Calculated properties

[DFT-r2SCAN] PON (space group No. 9): average QTAIM charge of P = 3.80 e, average QTAIM charge of O = -1.60 e, average QTAIM charge of N = -2.20 e
[DFT-r2SCAN] Ca2Mg3Zn3Ge3 (space group P-62m): average QTAIM charge of Ca = 1.40 e, average QTAIM charge of Mg = 1.53 e, average QTAIM charge of Zn = -0.57 e, average QTAIM charge of Ge = -1.89 e
[DFT-r2SCAN] Mg4PtGa3 (space group No. 25): average QTAIM charge of Mg = 1.55 e, average QTAIM charge of Pt = -2.36 e, average QTAIM charge of Ga = -1.28 e
[r²SCAN+rVV10] NaInGe2Cl8 (space group No. 2): average QTAIM charge of Na = 0.89 e, average QTAIM charge of In = 1.74 e, average QTAIM charge of Ge = 1.19 e, average QTAIM charge of Cl = -0.63 e
[DFT-r2SCAN] Sc2Co4Ga3 (space group No. 12): average QTAIM charge of Sc = 1.46 e, average QTAIM charge of Co = -0.56 e, average QTAIM charge of Ga = -0.22 e
[DFT-r2SCAN] Y3MnGa3Ge2 (space group No. 189): average QTAIM charge of Y = 1.57 e, average QTAIM charge of Mn = -0.18 e, average QTAIM charge of Ga = -0.48 e, average QTAIM charge of Ge = -1.54 e
[DFT-r2SCAN] ZrRh3Ge2 (space group No. 194): average QTAIM charge of Zr = 1.79 e, average QTAIM charge of Rh = -0.74 e, average QTAIM charge of Ge = 0.21 e
[DFT-r2SCAN] Ca2Ir2P (space group No. 15): average QTAIM charge of Ca = 1.36 e, average QTAIM charge of Ir = -1.19 e, average QTAIM charge of P = -0.35 e
[DFT-r2SCAN] SrYSn6 (space group P4/mmm): average QTAIM charge of Sr = 1.29 e, average QTAIM charge of Y = 1.56 e, average QTAIM charge of Sn = -0.47 e
[DFT-r2SCAN] Ba2Au3Al (space group No. 25): average QTAIM charge of Ba = 1.31 e, average QTAIM charge of Au = -1.21 e, average QTAIM charge of Al = 1.02 e
[r²SCAN+rVV10] Cu2CdSnTe3Se (space group No. 8): average QTAIM charge of Cu = 0.27 e, average QTAIM charge of Cd = 0.62 e, average QTAIM charge of Sn = 0.87 e, average QTAIM charge of Te = -0.44 e, average QTAIM charge of Se = -0.71 e
[DFT-r2SCAN] CuAu3Ga2 (space group Pmmn): average QTAIM charge of Cu = 0.26 e, average QTAIM charge of Au = -0.53 e, average QTAIM charge of Ga = 0.67 e
[DFT-r2SCAN] CePtAl4Ge2 (space group R-3m): average QTAIM charge of Ce = 1.49 e, average QTAIM charge of Pt = -4.45 e, average QTAIM charge of Al = 1.87 e, average QTAIM charge of Ge = -2.26 e
[DFT-r2SCAN] Sc2Se3 (space group No. 70): average QTAIM charge of Sc = 1.80 e, average QTAIM charge of Se = -1.20 e
[r²SCAN+rVV10] Sc2BiSb (space group P63/mmc): average QTAIM charge of Sc = 1.56 e, average QTAIM charge of Bi = -1.47 e, average QTAIM charge of Sb = -1.65 e
[DFT-r2SCAN] Ag3GaAl3 (space group No. 176): average QTAIM charge of Ag = -0.55 e, average QTAIM charge of Ga = -0.10 e, average QTAIM charge of Al = 0.59 e
[r²SCAN+rVV10] Ag3ZrBr8 (space group No. 166): average QTAIM charge of Ag = 0.58 e, average QTAIM charge of Zr = 2.27 e, average QTAIM charge of Br = -0.50 e
[DFT-r2SCAN] rhombohedral K2Sn2O3 (space group No. 166): average QTAIM charge of K = 0.82 e, average QTAIM charge of Sn = 1.25 e, average QTAIM charge of O = -1.38 e
[r²SCAN+rVV10] C22H12Cl2N2O (space group No. 2): average QTAIM charge of C = 0.14 e, average QTAIM charge of H = 0.10 e, average QTAIM charge of O = -1.18 e, average QTAIM charge of N = -1.33 e, average QTAIM charge of Cl = -0.25 e
[DFT-r2SCAN] MnRh4Ge2 (space group No. 166): average QTAIM charge of Mn = 0.90 e, average QTAIM charge of Rh = -0.44 e, average QTAIM charge of Ge = 0.42 e
[DFT-r2SCAN] Ni8GaAs2 (space group No. 71): average QTAIM charge of Ni = 0.00 e, average QTAIM charge of Ga = 0.42 e, average QTAIM charge of As = -0.21 e
[DFT-r2SCAN] SrLa2Pt2 (space group No. 127): average QTAIM charge of Sr = 0.90 e, average QTAIM charge of La = 1.36 e, average QTAIM charge of Pt = -1.81 e
[r²SCAN+rVV10] LiCuHg2Br6 (space group No. 1): average QTAIM charge of Li = 0.91 e, average QTAIM charge of Cu = 0.59 e, average QTAIM charge of Hg = 0.71 e, average QTAIM charge of Br = -0.49 e
[DFT-r2SCAN] AgSeO4 (space group No. 2): average QTAIM charge of Ag = 1.13 e, average QTAIM charge of Se = 2.93 e, average QTAIM charge of O = -1.01 e